| Compound | Space group | Theory | Result |
|---|---|---|---|
| KTaO3 | Pm-3m | r²SCAN | mean Bader basin volume (K) 15.4 Å³; mean Bader basin volume (Ta) 9.0 Å³; mean Bader basin volume (O) 13.0 Å³ |
| Ni3Mn2W(PO4)6 | P1 | r2SCAN+U | mean Bader basin volume (Ni) 8.5 Å³; mean Bader basin volume (Mn) 10.6 Å³; mean Bader basin volume (W) 8.5 Å³; mean Bader basin volume (P) 2.9 Å³; mean Bader basin volume (O) 15.1 Å³ |